Q: What does r²SCAN give for SnPb7S2Se2Te4 (I4mm) (remark: doubtful: it includes the strain energy of another functional's geometry)?
A: The E_f is -0.5 eV per atom.

Q: What does HSE give for CaAuAl (P4/nmm, No. 129) (remark: doubtful: it includes the strain energy of another functional's geometry)?
A: The E_f is -0.6 eV per atom.

Q: What does MS-PBEl give for Zr5TaGe4 (P4/m) (remark: doubtful: it includes the strain energy of another functional's geometry)?
A: The E_f is -0.8 eV per atom.

Task: estimate the r²SCAN result for Ba2IrZnN (P4/mmm) (remark: doubtful: two programs disagree under PBEsol).
Answer: E_f -0.5 eV per atom

Task: estimate the PET-OMAD-S (machine-learned potential) result for Nb8Ir (Fmmm).
Answer: E_f -0.2 eV per atom

Task: estimate the GGA-PBEsol result for Ba2CaAu (R3m, No. 160).
Answer: E_f -0.3 eV per atom

Task: estimate the r²SCAN+SOC result for Tl2ZnSnSe4 (I-42m) (remark: doubtful: it includes the strain energy of another functional's geometry).
Answer: E_f -0.5 eV per atom

Q: What does r²SCAN give for tolovkite (IrSbS)?
A: The E_f is -0.6 eV per atom.

Q: What does PET-OMat-S (machine-learned potential) give for Zr2Ni2Sn (P4_2/mnm, No. 136)?
A: The E_f is -0.6 eV per atom.

Task: estimate the rev-vdW-DF2 result for In4HfTiSe6 (Pm, No. 6).
Answer: E_f -0.8 eV per atom

Task: estimate the PET-MAD-S 1.6 (machine-learned potential) result for TaRh2 (Cmcm, No. 63).
Answer: E_f -0.6 eV per atom

Task: estimate the r²SCAN+D3(BJ)-ATM result for Lu2BiO2 (I4/mmm, No. 139).
Answer: E_f -2.9 eV per atom

Q: What does GGA-PBEsol give for Fe2Al3 (I4/mmm, No. 139)?
A: The E_f is -0.4 eV per atom.

Q: What does r²SCAN give for HfTiVSi2Ge (Pmmn, No. 59)?
A: The E_f is -0.4 eV per atom.

Q: What does SevenNet-0 (machine-learned potential) give for Hf3Zr2C5 (I4/mmm, No. 139)?
A: The E_f is -0.9 eV per atom.

Q: What does HSE give for Hf2RuGe2 (P4/mbm) (remark: doubtful: it includes the strain energy of another functional's geometry)?
A: The E_f is -0.8 eV per atom.

Q: What does RPA@r²SCAN give for Cr3Mo3Ge2 (R32, No. 155)?
A: The E_f is -0.1 eV per atom.

Task: estimate the HSE result for TaCu2Zn3 (P4/mmm) (remark: doubtful: it includes the strain energy of another functional's geometry).
Answer: E_f -0.1 eV per atom

Q: What does LDA give for Mn3FeB2C2 (Pm) (remark: doubtful: it includes the strain energy of another functional's geometry)?
A: The E_f is 0.0 eV per atom.

Task: estimate the r²SCAN result for Zr2Ti3O5 (C2/m).
Answer: E_f -2.7 eV per atom

Task: estimate the r²SCAN+D3(BJ) result for NbVB (I4/mmm, No. 139).
Answer: E_f -0.6 eV per atom

Q: What does LDA give for ZrTiSn2Se8 (P2) (remark: doubtful: it includes the strain energy of another functional's geometry)?
A: The E_f is -0.7 eV per atom.

Q: What does r²SCAN give for BaAs3 (P2_1/c, No. 14)?
A: The E_f is -0.8 eV per atom.

Task: estimate the TM result for B19 VPt (Pmma) (remark: doubtful: it includes the strain energy of another functional's geometry).
Answer: E_f -0.5 eV per atom

Task: estimate the r²SCAN result for Ca4Au6In2Al7Ga (I-42m, No. 121).
Answer: E_f -0.6 eV per atom

Q: What does PET-OMat-S+D3(BJ) (machine-learned potential) give for a 2D slab of Hf2SSe3 (P2/m, No. 10) (1 layer)?
A: The E_f is -1.3 eV per atom.

Q: What does OFR2 give for Ag2CdGeS4 (Pmn2_1, No. 31) (remark: doubtful: it includes the strain energy of another functional's geometry)?
A: The E_f is -0.4 eV per atom.

Q: What does PET-OMat-S+D3(BJ) (machine-learned potential) give for NaAgInGaTe4 (I-4, No. 82)?
A: The E_f is -0.3 eV per atom.

Task: estimate the WC result for Rh4Co5 (I4/mmm, No. 139) (remark: doubtful: it includes the strain energy of another functional's geometry).
Answer: E_f 0.1 eV per atom

Task: estimate the PET-MAD-S 1.6+D3(BJ) (machine-learned potential) result for Cs2SnCl6 (P-3m1, No. 164).
Answer: E_f -1.8 eV per atom

Task: estimate the GGA-PBEsol result for Mg2Pd10Al3Ga (Amm2, No. 38).
Answer: E_f -0.8 eV per atom

Task: estimate the r²SCAN result for Cu2HgSnSe3S (Cm, No. 8).
Answer: E_f -0.3 eV per atom